- 4H-SiC [P6_3mc], complex of a C interstitial and F in an interstitial position (C_i–F_i), charge-state-specific ground-state geometry: HSE (remark: the spin is unsure; not checked against measurements) change in formation energy at a hydrostatic volume change of -1.5% (charge -1, Fermi level at the valence band top) 381 meV, change in formation energy at a hydrostatic volume change of +1.5% (charge -1, Fermi level at the valence band top) -372 meV, change in formation energy at -2% biaxial strain in the (001) plane (charge -1, Fermi level at the valence band top) 870 meV, change in formation energy at +2% biaxial strain in the (001) plane (charge -1, Fermi level at the valence band top) -1124 meV, change in formation energy at -1% strain under uniaxial stress along [100] in the most favourable orientation (charge -1, Fermi level at the valence band top) 66 meV, change in formation energy at +1% strain under uniaxial stress along [100] in the most favourable orientation (charge -1, Fermi level at the valence band top) -330 meV